Compound, Space group, Method, Result, expt.
CaLa2Ag3, P4/mmm, DFT-r2SCAN, EFG tensor eigenvalue V_zz for Ca 0.25 ×10²¹ V/m²; Ca quadrupolar asymmetry parameter η_Q 0.00; modulus of the calcium nuclear quadrupole coupling e²Qq/h 0.245 MHz; highest ν_NQR(Ca) 0.053 MHz; EFG tensor eigenvalue V_zz for La -3.81 ×10²¹ V/m²; La quadrupolar asymmetry parameter η_Q 0.00, -
CaAu4Cd2, I4/mmm, DFT-r2SCAN, shortest Cd–Cd bond length 2.78 Å; shortest Au–Au bond length 2.82 Å; shortest Ca–Au distance 3.07 Å, -
C12H10N2NiO4, C2/c, r2SCAN+rVV10, EFG tensor eigenvalue V_zz for N -7.03 ×10²¹ V/m²; N quadrupolar asymmetry parameter η_Q 0.23; modulus of the nitrogen nuclear quadrupole coupling e²Qq/h 3.47 MHz; highest ν_NQR(N) 2.80 MHz; EFG tensor eigenvalue V_zz for Ni 1.34 ×10²¹ V/m²; Ni quadrupolar asymmetry parameter η_Q 0.03, -
α-FeF3, -, DFT-HSE06, largest magnitude of the magnetisation integrated over one Fe-centred atomic sphere 4.12 Bohr magnetons, "ordered moment = 4.45 μB (rhombohedral, for Fe, neutron diffraction)"
YPTe, Pnma, DFT-HSE06, calculated E_g^dir 0.16 eV; calculated band gap including spin-orbit coupling 0.12 eV; calculated lowest direct bandgap including spin-orbit interaction 0.12 eV, -
Cd2OS, Cm, DFT-r2SCAN, C46 5.2 GPa, -
V12PtSn3, Pmmm, DFT-r2SCAN, maximum spin moment within an atomic sphere 1.32 Bohr magnetons; min E(other magnetic orders) − min E(altermagnetic orders) -14 meV per magnetic atom, -
WCr3, Fm-3m, DFT-r2SCAN, mean atomic volume 13.4 Å^3/atom, -
Sr2LaZn9, R-3m, DFT-r2SCAN, "abs. cross section per particle volume (small sphere in water, 400–700 nm) 22 μm²/μm³; abs. cross section per particle volume (small sphere in water, 700–1350 nm) 3.2 μm²/μm³", -
Ba3SrCa2S6, C2/m, DFT-HSE06, calculated bandgap 3.08 eV, -
Sc5HfRu6, Immm, DFT-r2SCAN, number of 3d electrons per scandium atom in filled states 1.8; occupied Sc 3d band center relative to the Fermi level -1.82 eV; number of 5d electrons per hafnium atom in filled states 2.9; occupied Hf 5d band center relative to the Fermi level -2.33 eV; number of 4d electrons per ruthenium atom in filled states 7.5; occupied Ru 4d band center relative to the Fermi level -1.74 eV, -
La2RhGe3, Fmmm, DFT-r2SCAN, number of 5d electrons per lanthanum atom in filled states 2.0; occupied La 5d band center relative to the Fermi level -2.43 eV; number of 4f electrons per lanthanum atom in filled states 0.2; occupied La 4f band center relative to the Fermi level -1.65 eV; number of 4d electrons per rhodium atom in filled states 8.4; occupied Rh 4d band center relative to the Fermi level -2.34 eV, -